Simulation summary

Crystal & Case & Theory & Remark & Result \\
\hline
the reaction SiH4* → SiH3* + H* on Si-terminated CoSi2(111) precovered with 5.4 Co per nm² & 1.12 nm² cell & optB88-vdW//rev-vdW-DF2 & the same calculation in rev-vdW-DF2 missed its lab check on clean surfaces' barriers; an adsorbed state may be short-lived; it may split as it lands; no saddle was found on the path & E_max(proposed path) − E(adsorbed reactant) 0.13 eV \\
Hf(HBr)NBr3* formation from Hf(NH)Br4* on Hf/N-terminated HfN(100) & - & r²SCAN+rVV10//rev-vdW-DF2 & the same calculation in rev-vdW-DF2 missed its lab check; no saddle was found on the path & E_max(proposed path) − E(adsorbed reactant) 2.40 eV \\
the reaction AlH3(N(CH3)3)* → AlH3* + N(CH3)3* on Al/Rh-terminated RhAl(110) precovered with 3.0 PF3 per nm² & 1.01 nm² cell & RPBE//rev-vdW-DF2 & no saddle, and the path may rise further & E_max(proposed path) − E(adsorbed reactant) 0.70 eV; barrier along the proposed path, relative to the gas-phase reactant -1.02 eV \\